Calculated properties

[DFT (PBEsol)] Zr9O2N4 [P-3c1], (11-22) surface: WF = 3.5 eV
[DFT (r2SCAN)] (041)-oriented GdMg2Ru surface [Cmcm]: WF = 2.8 eV